Computed values

[RPBE//rev-vdW-DF2] CHCHCH adsorbed on the Al/Co termination of CoAl(110) (remark: the same calculation in rev-vdW-DF2 missed its lab check): formation energy relative to CH4(g) and H2(g) = 4.37 eV
[r2SCAN] interstitial H near the interface of SiO2 on the polar faces of 4H-SiC, 1.2 Å into the amorphous SiO2 from interface 1, the Si face, (0001), of 4H-SiC against SiO2, bonded to 1 C at charge +2, bonded to 1 Si at charge -1, Fermi level at the VBM of 4H-SiC, against H2 molecules (remark: one site in one model; not checked against measurements): formation energy, charge state +1 = -1.83 eV, formation energy, charge state 0 = -0.64 eV
[HISS] amorphous indium gallium oxide (1:2 In:Ga) with one O replaced by N, n-type limit (E_F at the CBM), chemical potentials set by ½N2 and ½O2, original first shell of the O site: Ga at 1.84 Å, In at 2.11 and 2.19 Å (remark: a learned potential made the glass; not checked against measurements, and a related check on crystals missed; one site in one model; includes a lasting rearrangement of the glass): formation energy of the defect in the +1 charge state = 5.91 eV
[r2SCAN+rVV10//rev-vdW-DF2] cyclo-C(CH2CH3)(O)CCCHCHCH adsorbed on Mo(321) (remark: the same calculation in rev-vdW-DF2 missed its lab check): reaction energy to form it from the gases CH4, H2O and H2 = 5.84 eV
[HISS] amorphous indium zinc oxide (5:1 In:Zn) with one O replaced by N, n-type limit (E_F at the CBM), chemical potentials set by ½N2 and ½O2, original first shell of the O site: Zn at 1.93 Å, In at 2.10 and 2.14 Å (remark: a learned potential made the glass; not checked against measurements, and a related check on crystals missed; one site in one model): formation energy of the defect in the +1 charge state = 4.67 eV, formation energy of the defect in the -1 charge state = 4.44 eV
[r2SCAN+rVV10//rev-vdW-DF2] Rh(CH2CHCH2)(CH2CHCH)_ads on rhodium (211) (remark: the same calculation in rev-vdW-DF2 missed its lab check; the slab's lower magnetic state isn't used): energy of formation from Rh(s), CH4(g) and H2(g) = 4.15 eV
[r2SCAN+rVV10//rev-vdW-DF2] CH3CHCH on Al-terminated Al3Ti(110) (remark: the same calculation in rev-vdW-DF2 missed its lab check): formation energy relative to CH4(g) and H2(g) = 2.93 eV
[HSE06] interstitially incorporated N2 molecule in underdense amorphous InGaZnO4 (density 5.53 g cm⁻³), void-adjacent site where it sits as molecular N2 in charge state 0, neither N bonded to a metal, E_F at the CBM, relative to N2 gas (remark: a learned potential made the glass; not checked against measurements; without dispersion; one site in one model): formation energy of the defect in the 0 charge state = 0.81 eV
[RPBE//rev-vdW-DF2] CH2C(N)NH adsorbed on the Ni/Si termination of NiSi(111) (remark: the same calculation in rev-vdW-DF2 missed its lab check): reaction energy to form it from the gases CH4, NH3 and H2 = 2.88 eV
[RPBE//rev-vdW-DF2] Si(CH3)2(N(C(CH3)(NCH3))(CH3)) adsorbed on Ir(111) (remark: the same calculation in rev-vdW-DF2 missed its lab check): formation energy (gas-phase reference states: CH4, NH3, SiH4, H2) = 5.16 eV
[rev-vdW-DF2] atomic Ni adsorbed on Al/Ni-terminated NiAl(110) precovered with 12.8 Al per nm², 0.94 nm² cell (remark: this method missed its lab check on clean surfaces): formation energy with solid elemental Ni as reference = -1.11 eV, coverage-induced change in adsorption energy from the clean surface (positive if weaker) = -2.07 eV
[HSE06 (relaxed in HSE06)] amorphous indium zinc oxide (2:1 In:Zn) with one O replaced by N, relative to half a molecule each of N2 and O2, electron chemical potential at the CBM, O site with original nearest neighbours Zn at 1.94, 2.03 Å and In at 2.19, 2.20 Å (remark: a learned potential made the glass; not checked against measurements, and a related check on crystals missed; one site in one model; the glass itself moved as HSE06 relaxed it): formation energy of the defect in the +1 charge state = 5.25 eV, formation energy of the defect in the -1 charge state = 4.23 eV
[r2SCAN+rVV10//rev-vdW-DF2] CH2NC_ads on copper (111) (remark: the same calculation in rev-vdW-DF2 missed its lab check): reaction energy to form it from the gases CH4, NH3 and H2 = 4.54 eV
[HISS] O at an interstitial site in amorphous In-Ga-Zn oxide (In:Ga:Zn = 3:1:2 at. ratio), site forming a peroxide O–O dimer in charge state 0, first O bound to In (2.15, 2.17 Å), second to Zn (2.00 Å) and In (2.26 Å), Fermi energy at the conduction band edge, with respect to ½O2 (remark: a learned potential made the glass; not checked against measurements, and a related check on crystals missed; a single hole may be bound too weakly; one site in one model): formation energy of the defect in the -1 charge state = 0.20 eV
[rev-vdW-DF2] CCC(CH2)CO_ads on ruthenium (10-15) (remark: this method missed its lab check): reaction energy to form it from the gases CH4, H2O and H2 = 4.89 eV
[HSE06 (relaxed in HSE06)] interstitial O in amorphous In-Ga-Zn oxide (In:Ga:Zn = 5:1:6), at a site where it rests at charge 0 as a peroxide ion, with O bonded to In at 2.17 Å, Zn at 2.21 Å, In at 2.55 Å, and O bonded to In at 2.13 Å, In at 2.38 Å, In at 2.41 Å, Fermi level at the conduction band minimum, against ½O2 (remark: a learned potential made the glass; not checked against measurements, and a related check on crystals missed; one site in one model): formation energy of the defect in the 0 charge state = 0.51 eV, formation energy of the defect in the -1 charge state = 0.21 eV, formation energy of the defect in the -2 charge state = -0.55 eV